Computed values

formula & system & functional & remark & result \\
\hline
a-SiO$_2$ (4.1 Si-CH$_3$/nm²) & MoCl5 adsorbed, 1.45 nm² cell & transition-state theory on rev-vdW-DF2//r²SCAN+rVV10 & not checked against measurements; one patch of a glass that a learned potential made; the slab may have a lower form & base-10 logarithm of the rate constant for desorption of the intact molecule in s⁻¹ at 150 °C 12.4 \\
β-Si$_3$N$_4$(0001) slab carrying 6.0 OH and 6.0 NH surface groups per nm² & MoCl5 adsorbed on a full inhibitor layer of (dimethylamino)trimethylsilane (bound by SiMe3(NMe2) + H* → SiC3H9* + C2H7N; 2.0 per nm²), 1.50 nm² cell & transition-state theory on optB88-vdW//r²SCAN+rVV10 & not checked against measurements; the slab has a lower form; with estimated vibrations & base-10 logarithm of the rate constant for desorption of the intact molecule in s⁻¹ at 250 °C 12.2 \\
amorphous HfO2 with 6.7 OH per nm² & inhibitor layer of trimethylamine (bound by NMe3 → NMe3*), 1.19 nm² cell, 0.8 molecules per nm² & transition-state theory on ωB97M-V//r²SCAN+rVV10 & r2SCAN+rVV10 missed its lab check on layers' densities and losses; one patch of a glass that a learned potential made; this layer may not form & base-10 logarithm of the rate constant for desorption of the intact molecule in s⁻¹ at 150 °C 3.3; base-10 logarithm of the rate constant for desorption of the intact molecule in s⁻¹ at 250 °C 6.0; base-10 logarithm of the rate constant for desorption of the intact molecule in s⁻¹ at 350 °C 7.8; base-10 logarithm of the rate constant for desorption of the intact molecule in s⁻¹ at 450 °C 9.0 \\
clean TiN(100) surface & tricarbonyl(trimethylenemethane)ruthenium adsorbed on a full inhibitor layer of butylphosphonic acid (bound by BuPO3H2 → PC4H10O3* + ½ H2; 5.6 per nm²), less one molecule per cell,, 1.78 nm² cell & transition-state theory on r²SCAN+rVV10 & not checked against measurements; with estimated vibrations & base-10 logarithm of the rate constant for desorption of the intact molecule in s⁻¹ at 150 °C 12.5 \\
bare W(110) & dichlorobis(cyclopentadienyl)hafnium adsorbed on a full inhibitor layer of acetic acid (bound by AcOH → C2H3O2* + ½ H2; 7.4 per nm²), 1.48 nm² cell & transition-state theory on r²SCAN+rVV10 & not checked against measurements; with estimated vibrations & base-10 logarithm of the rate constant for desorption of the intact molecule in s⁻¹ at 150 °C 12.4 \\
clean Ru(0001) & tetrakis(dimethylamido)hafnium adsorbed on a full inhibitor layer of benzotriazole (bound by benzotriazole → C6H5N3*; 1.9 per nm²), 1.57 nm² cell & transition-state theory on rev-vdW-DF2//r²SCAN+rVV10 & not checked against measurements; with estimated vibrations & base-10 logarithm of the rate constant for desorption of the intact molecule in s⁻¹ at 150 °C 10.9 \\
a-Al$_2$O$_3$ (7.2 OH/nm²) & MoCl5 adsorbed on a full inhibitor layer of butanoic acid (bound by nPrCOOH + OH* → C4H7O2* + H2O; 4.5 per nm²), 1.11 nm² cell & transition-state theory on optB88-vdW//r²SCAN+rVV10 & not checked against measurements; one patch of a glass that a learned potential made; the slab has a lower form; with estimated vibrations & base-10 logarithm of the rate constant for desorption of the intact molecule in s⁻¹ at 250 °C 10.7; base-10 logarithm of the rate constant for desorption of the intact molecule in s⁻¹ at 400 °C 12.0; base-10 logarithm of the rate constant for desorption of the intact molecule in s⁻¹ at 550 °C 12.8 \\
Si(100)-(2×1), with one H on each dimer atom & (cyclopentadienyl)trimethoxohafnium adsorbed, 1.18 nm² cell & transition-state theory on optB88-vdW//r²SCAN+rVV10 & not checked against measurements & base-10 logarithm of the rate constant for desorption of the intact molecule in s⁻¹ at 150 °C 12.0 \\